DFT results

When cubic Y3Ga5O12 in Ia-3d is calculated with r²SCAN, the electrons' distance to the next band at their edge is 1.16 eV, the holes' least distance to the next band, among the states near their edge is 0.00 eV, the hole mass in the lightest direction is 5.76 mₑ, the hole mass in the heaviest direction is 5.76 mₑ, the distance from the holes' edge to the other spin's is 0.00 eV and the holes' distance to the next band at their edge is 0.00 eV.

When pyrochlore In2Ge2O7 is calculated with r²SCAN, the electrons' distance to the next band at their edge is 3.38 eV, the holes' least distance to the next band, among the states near their edge is 0.00 eV, the hole mass in the lightest direction is 4.03 mₑ, the hole mass in the heaviest direction is 4.03 mₑ, the distance from the holes' edge to the other spin's is 0.00 eV and the holes' distance to the next band at their edge is 0.00 eV.

When YScO3 in Pnma is calculated with r²SCAN, the electrons' distance to the next band at their edge is 0.10 eV, the holes' least distance to the next band, among the states near their edge is 0.07 eV, the hole mass in the lightest direction is 0.62 mₑ, the hole mass in the heaviest direction is 4.51 mₑ, the distance from the holes' edge to the other spin's is 0.00 eV and the holes' distance to the next band at their edge is 0.14 eV.

We ran r2SCAN+rVV10 on orthorhombic TiSnO4 in Cmmm and found that its electrons' distance to the next band at their edge is 1.17 eV, its holes' least distance to the next band, among the states near their edge is 0.54 eV, its hole mass in the lightest direction is 1.54 mₑ, its hole mass in the heaviest direction is 2.07 mₑ, its distance from the holes' edge to the other spin's is 0.00 eV and its holes' distance to the next band at their edge is 0.70 eV.

When orthorhombic CsBr3 in Pnma is calculated with r²SCAN, the electrons' distance to the next band at their edge is 0.00 eV, the holes' least distance to the next band, among the states near their edge is 0.00 eV, the hole mass in the lightest direction is 1.75 mₑ, the hole mass in the heaviest direction is 30.92 mₑ, the distance from the holes' edge to the other spin's is 0.00 eV and the holes' distance to the next band at their edge is 0.00 eV.

We ran r2SCAN+rVV10 on Zn2SeS in P-4m2 and found that its electrons' distance to the next band at their edge is 1.25 eV, its holes' least distance to the next band, among the states near their edge is 0.00 eV, its hole mass in the lightest direction is 0.62 mₑ, its hole mass in the heaviest direction is 0.72 mₑ, its distance from the holes' edge to the other spin's is 0.00 eV and its holes' distance to the next band at their edge is 0.00 eV.

We ran r2SCAN+rVV10 on tetragonal Li2HgSnSe4 in I-42m and found that its electrons' distance to the next band at their edge is 2.07 eV, its holes' least distance to the next band, among the states near their edge is 0.00 eV, its hole mass in the lightest direction is 0.78 mₑ, its hole mass in the heaviest direction is 0.97 mₑ, its distance from the holes' edge to the other spin's is 0.00 eV and its holes' distance to the next band at their edge is 0.00 eV.

We ran r²SCAN on MgSnAsP in I212121 and found that its electrons' distance to the next band at their edge is 0.53 eV, its holes' least distance to the next band, among the states near their edge is 0.01 eV, its hole mass in the lightest direction is 0.56 mₑ, its hole mass in the heaviest direction is 0.63 mₑ, its distance from the holes' edge to the other spin's is 0.00 eV and its holes' distance to the next band at their edge is 0.06 eV.

When rutile GeO2 in P42/mnm is calculated with r²SCAN, the electrons' distance to the next band at their edge is 4.17 eV, the holes' least distance to the next band, among the states near their edge is 0.72 eV, the hole mass in the lightest direction is 1.23 mₑ, the hole mass in the heaviest direction is 1.88 mₑ, the distance from the holes' edge to the other spin's is 0.00 eV and the holes' distance to the next band at their edge is 0.82 eV.

When orthorhombic CsCl3 in Pnma is calculated with a calculation of effective masses (r2SCAN on HSE06's structure, without spin-orbit coupling), the electrons' distance to the next band at their edge is 0.00 eV, the holes' least distance to the next band, among the states near their edge is 0.00 eV, the hole mass in the lightest direction is 2.18 mₑ, the distance from the holes' edge to the other spin's is 0.00 eV and the holes' distance to the next band at their edge is 0.01 eV.

When Li2SnGeS4 in Cm is calculated with r²SCAN, the electrons' distance to the next band at their edge is 1.47 eV, the holes' least distance to the next band, among the states near their edge is 0.68 eV, the hole mass in the lightest direction is 0.31 mₑ, the hole mass in the heaviest direction is 5.69 mₑ, the distance from the holes' edge to the other spin's is 0.00 eV and the holes' distance to the next band at their edge is 0.92 eV.

When monoclinic Al(NO3)3·6H2O in C2/c is calculated with a calculation of effective masses (r2SCAN on HSE06's structure, without spin-orbit coupling), the electrons' distance to the next band at their edge is 0.11 eV, the holes' least distance to the next band, among the states near their edge is 0.00 eV, the distance from the holes' edge to the other spin's is 0.00 eV and the holes' distance to the next band at their edge is 0.04 eV.